## Zr5Pb3O (P63/mcm), Cl substituting for O, 1 in 4
BEEF-vdW results
mean density of states in a window of roughly ±0.4 eV centred on E$_F$: 0.552 states/eV per atom